DFT results

According to r²SCAN+rVV10, Ag1 Cl5 I1 (space group P-1, triclinic) has an E above hull of 40 meV per atom, an E_coh of 2.01 eV atom⁻¹, a D_calc of 3.25 g/cm^3 and a ΔHf (incl. SOC) of -0.411 eV atom⁻¹.
According to r2SCAN meta-GGA, Ga1 Ru2 V1 (space group P4/mmm, tetragonal) has a real relative permittivity (n² − k²) at 633 nm of 27 and a dielectric loss factor ε″ at 633 nm wavelength of 37.
At the r2SCAN meta-GGA level, Hg2WO4 (mercurous tungstate) (space group C2/c, monoclinic) shows a mean Bader basin volume V_Bader of Hg of 24.7 Å^3, a mean Bader basin volume V_Bader of W of 9.4 Å^3 and a mean Bader basin volume V_Bader of O of 14.0 Å^3.
According to r2SCAN meta-GGA, Ga1 Sn1 V4 (space group P4/mmm, tetragonal) has a real relative permittivity (n² − k²) at 633 nm of 16 and a dielectric loss factor ε″ at 633 nm wavelength of 28.
At the r2SCAN meta-GGA level, Ta2VIr (space group P42/mmc) shows a DOS at EF of 0.45 per eV per atom.
According to r2SCAN meta-GGA, K1 Mg2 Na1 P2 (space group P4mm, tetragonal) has a theoretical Eg of 2.02 eV.
According to r2SCAN meta-GGA, Ga1 O12 P2 S1 Ta1 (space group Cc, monoclinic) has a D_calc of 3.88 g/cm^3.
According to r²SCAN+rVV10, Pb3 Sn1 Te4 (space group P4/mmm, tetragonal) has a bulk/shear modulus ratio of 1.58, a speed of longitudinal sound waves of 3.28 km/s, a transverse acoustic velocity of 1.92 km/s, an average speed of sound of 2.13 km/s, a Debye temperature of 196 K and a lower limit of lattice thermal conductivity of 0.38 W/mK.